Computed values

When the reaction Si-O + CH3OH → Si-OCH3 + H-O of one molecule with one Si-O bond in amorphous phase of Si2N2O (average of 3 typical bonds) is calculated with PBE0-D3(BJ) on r2SCAN+rVV10 geometries (remark: the same calculation in r2SCAN+rVV10 missed its lab check on reaction energies; a learned potential made the glass; at some sites the attacked bond doesn't fully break), the reaction energy (from the free gas and the empty glass, negative if favourable) is 2.10 eV. When the reaction Hf(CH3)2Cp2* → Hf(CH2)(CH3)Cp2* + H* on Si-terminated HfSi(210) (axes b < c < a) is calculated with r2SCAN+rVV10//rev-vdW-DF2 (remark: this method puts whole depositions too far uphill), the reaction energy (each species adsorbed separately) is -0.40 eV. We ran RPBE//rev-vdW-DF2 on the elementary step NH3* → NH2* + H* at the Al/Ru-terminated (110) surface of RuAl (remark: not checked against measurements) and found that its reaction energy (each species adsorbed separately) is -0.06 eV. We ran optB88-vdW//rev-vdW-DF2 on SiH4(ads) → SiH3(ads) + H(ads) on MoSi2(112) (tetragonal, Si termination, Br precoverage 6.5 nm⁻²) (1.24 nm² surface supercell) (remark: not checked against measurements; the surface itself rearranges; the layer rearranges into a higher form than its reference, and a lower one may exist; the layer has a lower arrangement that the search missed) and found that its reaction energy (each species adsorbed separately) is 0.08 eV. When the reaction CN* → C* + N* on Al/Co-terminated CoAl(110) precovered with 4.4 N per nm² (0.91 nm² cell) is calculated with r2SCAN+rVV10//rev-vdW-DF2 (remark: not checked against measurements; the program warned about an electronic state; the layer rearranges into a higher form than its reference, and a lower one may exist; the slab's lower magnetic state isn't used), the reaction energy (each species adsorbed separately) is 1.06 eV. We ran optB88-vdW//rev-vdW-DF2 on the reaction Ni(CH3N(CH2)CH2CH2N(CH3)CH3)Cl2* → NiCl2* + CH3N(CH2)CH2CH2N(CH3)CH3* on Al-terminated NiAl(100) (remark: this method puts whole depositions too far uphill) and found that its reaction energy (each species adsorbed separately) is 0.20 eV. When the decomposition of SiH3CH3* to SiH2CH3* + H* over silicon-terminated NbSi2(10-12) with preadsorbed bromine (6.5 atoms/nm²) (1.53 nm² surface supercell) is calculated with r2SCAN+rVV10//rev-vdW-DF2 (remark: not checked against measurements; the surface itself rearranges; an adsorbed state may be short-lived), the reaction energy (each species adsorbed separately) is -0.28 eV. We ran r2SCAN+rVV10 on the reaction SiH2Cl* → SiH2* + Cl* (decomposition of an adsorbed fragment; the group's Cl moves to a surface Si atom that is three or more bonds from its site, and its Si atom bonds to a surface Si atom that is two bonds from its site) at the two atoms of one dimer (Si-SiH2Cl and Ge-Cl) on clean Si(001)-(2×1) apart from the reaction site (surface cell area 2.36 nm²) (remark: not checked against measurements; a state with two lone dangling bonds may have a lower, spin-polarized form; the reference surface relaxed to a lower form) and found that its reaction energy is -0.58 eV. When the reaction SiH2I2* → SiHI2* + H* on Co/Si-terminated CoSi(100) precovered with 13.7 Si per nm² (1.17 nm² cell) is calculated with r2SCAN+rVV10//rev-vdW-DF2 (remark: not checked against measurements; the slab's lower magnetic state isn't used), the reaction energy (each species adsorbed separately) is -1.08 eV. We ran r2SCAN+rVV10 on the reaction O-In(acac)2* + H2O → O-In(OH)(acac)* + Hacac (co-reactant's ligand exchange; following O-H* + In(acac)3 → O-In(acac)2* + Hacac; the grafted In is bonded to one O and one OH of the surface) on hydroxylated rutile SnO2(110), with 4.7 terminal OH and 4.7 bridging OH per nm² (1.29 nm² cell) (remark: not checked against measurements; other bonds change too; sensitive to the slab's thickness) and found that its reaction energy (from the separated reactants to the separated products) is 0.58 eV, its reaction energy (from the separated reactants to the adsorbed products, before desorption) is -0.68 eV and its desorption energy of the gaseous product is 1.26 eV. We ran rev-vdW-DF2 on r2SCAN+rVV10 geometries on the reaction La-O + CH3OH → La-OCH3 + H-O of one molecule with one La-O bond in amorphous phase of La2O3 (for one 2.48 Å La–O linkage taken as typical, its attacked La having 7 bonds to O and its outgoing O bridging 4 La at 93°, 98° and 103° to the linkage) (remark: the same calculation in r2SCAN+rVV10 missed its lab check on reaction energies; a learned potential made the glass; other bonds change too; the search is unsure in glasses with a metal; the molecule falls apart with no barrier; the attacked bond doesn't fully break) and found that its reaction energy (from the free gas and the empty glass, negative if favourable) is 0.45 eV. When the reaction SiBr2I* → SiBrI* + Br* on Si-terminated ZrSi2(021) (axes c < a < b) is calculated with rev-vdW-DF2 (remark: not checked against measurements), the reaction energy (each species adsorbed separately) is -0.81 eV. We ran HSE06-D3(BJ)//r2SCAN+rVV10 on the reaction InMe2* → InMe* + Me* (further dissociation; following InMe3 → InMe2* + Me*; the grafted In is bonded to two O of the surface) on bare (10-10) surface of wurtzite ZnO (surface cell area 1.34 nm²) (remark: not checked against measurements) and found that its reaction energy is 0.87 eV and its reaction energy (to the product, at the best site found) is 0.79 eV. When the elementary step CH3OH* → CH2OH* + H* on CH2CHCH2-covered Mo(321) with 2.7 preadsorbed CH2CHCH2 per nm² (1.11 nm² surface supercell) is calculated with optB88-vdW//rev-vdW-DF2 (remark: not checked against measurements), the reaction energy (each species adsorbed separately) is -0.45 eV. We ran r2SCAN+rVV10 on the reaction Ga(CH3)2* → GaCH3* + CH3* (decomposition of an adsorbed fragment; the group's CH3 moves to a surface Al atom that is three or more bonds from its site, and its Ga atom bonds to a surface As atom that is two bonds from its site) at two bonded surface atoms (Al-CH3 and As-Ga(CH3)2) on otherwise adsorbate-free AlAs(110) surface (surface cell area 1.36 nm²) (remark: not checked against measurements) and found that its reaction energy is 0.48 eV and its reaction energy (to the product, at the best site found) is -0.01 eV. We ran r2SCAN+rVV10 on the reaction SiH3* → SiH2* + H* (decomposition of an adsorbed fragment; the group's H moves to a surface In atom that is two bonds from its site, and its Si atom bonds to a surface As atom that is bonded to its site) at two bonded surface atoms (In-SiH3 and As-H) on otherwise adsorbate-free InAs(110) surface (surface cell area 1.57 nm²) (remark: not checked against measurements) and found that its reaction energy is 0.89 eV and its reaction energy (to the product, at the best site found) is 0.70 eV. We ran rev-vdW-DF2 on the reaction Hf(N(CH3)2)2Cp(NH)* → Hf(N(CH3)2)2CpN* + H* on Hf/N-terminated HfN(100) (remark: this method puts whole depositions too far uphill) and found that its reaction energy (each species adsorbed separately) is 0.43 eV. We ran rev-vdW-DF2 on the reaction RhCl(PF3)2* + B* → Rh(PF3)2* + BCl* on Rh(100) (remark: this method puts whole depositions too far uphill; a bond is so stretched that an adsorbate may be little more than its pieces; a ligand is bound by another atom than usual) and found that its reaction energy (each species adsorbed separately) is 0.35 eV. When the etch step Br(g) → Br (on the site's own Si), with the surface's Si-Si parted (the first reaction of Br• near the Si-Si chain bond of (*Si)(*SiF)SiF2; once the site has reacted with 1 F2) on mono-F-terminated Si(110), one F per top-layer Si (surface unit cell of 1.25 nm²) is calculated with r2SCAN+rVV10 (remark: not checked against measurements; without the halogen atom's spin-orbit coupling), the reaction energy (from the separated reactants to the product) is -1.75 eV. When the reaction cyclo[C(CH3)N(CH3)SiHN(CH3)]* → SiHN(C(CH3)(NCH3))(CH3)* on Ni/Si-terminated NiSi(010) (axes b < a < c) is calculated with r2SCAN+rVV10//rev-vdW-DF2 (remark: not checked against measurements), the reaction energy (each species adsorbed separately) is -0.16 eV. We ran rev-vdW-DF2 on the reaction Ti(Cp)* + H* → Ti* + CpH* on Si/Ti-terminated C54-TiSi2(131) (axes a < b < c) (remark: this method puts whole depositions too far uphill) and found that its reaction energy (each species adsorbed separately) is 1.49 eV. We ran rev-vdW-DF2 on r2SCAN+rVV10 geometries on the reaction Si-N + H2 → Si-H + H-N of one molecule with one Si-N bond in amorphous phase of Hf2Si2O5N2 (attack at Si bearing 3 O and 1 N, on one 1.78 Å bond picked for its low-lying product, the leaving N shared by 3 Si at 116° and 120° to the bond) (remark: the same calculation in r2SCAN+rVV10 missed its lab check on reaction energies; a learned potential made the glass; the search is unsure in glasses with a metal) and found that its reaction energy (from the free gas and the empty glass, negative if favourable) is -1.08 eV. We ran r2SCAN+rVV10 on the etch step *Ga + *AsH2 + HF(g) → *Ga-F + AsH3(g) (HF turning AsH2 into AsH3, with its F going to Ga; once the site has reacted with 2 HF) on bare (110)-oriented In0.5Ga0.5As substrate (1.46 nm² supercell) (remark: not checked against measurements; other bonds change too; the alloy is an ordered stand-in) and found that its reaction energy (from the separated reactants to the separated products, at the best site found) is 0.14 eV. We ran rev-vdW-DF2 on SiFI* → SiF* + I* on the Si-terminated Mo5Si3(110) surface (remark: not checked against measurements) and found that its reaction energy (each species adsorbed separately) is -0.58 eV.